We ran r2SCAN+rVV10 with HSE06 band edges on tellurium on the selenium site in In$_{2}$SeTe$_{2}$ [Cc] (at the allowed chemical potentials that minimize its formation energy) and found that its formation energy with Fermi level in mid gap is -0.01 eV.
We ran r2SCAN with HSE06 band edges on a fluorine-on-tellurium substitution in Cu$_{2}$MgSe$_{3}$SiTe [Cm] (at the allowed chemical potentials that minimize its formation energy) and found that its formation energy with Fermi level in mid gap is 2.07 eV.
When interstitial hydrogen in Ga$_{2}$MgS$_{2}$Se$_{2}$ [R$\bar{3}$m] (at the allowed chemical potentials that minimize its formation energy) is calculated with r2SCAN+rVV10 with HSE06 band edges, the formation energy with Fermi level in mid gap is 1.06 eV.
We ran r2SCAN with HSE06 band edges on a missing bismuth atom in Bi$_{25}$GaO$_{39}$ [P1] (1a position (0.25, 0.07, 0.58), optimal growth conditions for forming this defect) (remark: further charges may be stable) and found that its formation energy with Fermi level in mid gap is 1.21 eV.
When a carbon-on-arsenic substitution in ordered Mg$_{0.5}$Hg$_{0.5}$SnAs$_{2}$ [I$\bar{4}$] (at the allowed chemical potentials that minimize its formation energy) is calculated with r2SCAN+rVV10 with HSE06 band edges, the formation energy with Fermi level in mid gap is 3.12 eV.
We ran r2SCAN with HSE06 band edges on a barium-on-rubidium substitution in O$_{2}$RbSm [R$\bar{3}$m] (at the allowed chemical potentials that minimize its formation energy) (remark: further charges may be stable) and found that its formation energy with Fermi level in mid gap is -0.40 eV.
When a tin-on-arsenic substitution in orpiment (As$_{2}$S$_{3}$) (lattice site 4e (0.38, 0.18, 0.01), growth environment where the defect forms most readily) is calculated with r2SCAN+rVV10 with HSE06 band edges, the formation energy with Fermi level in mid gap is 0.97 eV.
When interstitial H in wurtzite GaAs [P63mc] (in the growth that favours it most) is calculated with r2SCAN with HSE06 band edges, the formation energy with Fermi level in mid gap is 2.22 eV.
When K on Ba's site in BaB2Se4 [Cc] (in the growth that favours it most) is calculated with r2SCAN+rVV10 with HSE06 band edges (remark: further charges may be stable), the formation energy with Fermi level in mid gap is -0.20 eV.
We ran r2SCAN+rVV10 with HSE06 band edges on cadmium on the tellurium site in ordered Mg$_{0.5}$Cd$_{0.5}$Te [Pmc2$_{1}$] (2a position (0, 0.16, 0.63), optimal growth conditions for forming this defect) and found that its formation energy with Fermi level in mid gap is 2.65 eV.
We ran r2SCAN+rVV10 with HSE06 band edges on N on Se's site in Al2TeSe2 [I41md] (in the growth that favours it most) (remark: further charges may be stable) and found that its formation energy with Fermi level in mid gap is 1.33 eV.
We ran r2SCAN with HSE06 band edges on interstitial Ag in Ag2Ta4O11 [R-3c] (in equilibrium with the phases into which the crystal would decompose) and found that its formation energy with Fermi level in mid gap is 1.51 eV.
We ran r2SCAN with HSE06 band edges on a missing barium atom in Ba$_{2}$FInO$_{3}$ [P4/nmm] (2c site at fractional coordinates (0.25, 0.25, 0.38), growth optimized for forming this defect) (remark: further charges may be stable) and found that its formation energy with Fermi level in mid gap is 0.96 eV.
We ran r2SCAN with HSE06 band edges on Sb on Te's site in Bi2TeO6 [P21/c] (in equilibrium with the phases into which the crystal would decompose) and found that its formation energy with Fermi level in mid gap is 0.68 eV.
When a carbon-on-oxygen substitution in Ba$_{8}$In$_{8}$O$_{19}$ [Cm] (4b (0.28 0.39 0.22), allowed μ$_{i}$ giving the lowest defect E$_{form}$) is calculated with r2SCAN with HSE06 band edges, the formation energy with Fermi level in mid gap is 3.83 eV.
When a gallium-on-silicon substitution in Al$_{2}$Fe$_{3}$Si$_{3}$ [P$\bar{1}$] (2i, frac. coords. 0.46 0.59 0.65, growth conditions minimizing the defect's E$_{form}$) is calculated with r2SCAN with HSE06 band edges (remark: further charges may be stable), the formation energy with Fermi level in mid gap is 0.03 eV.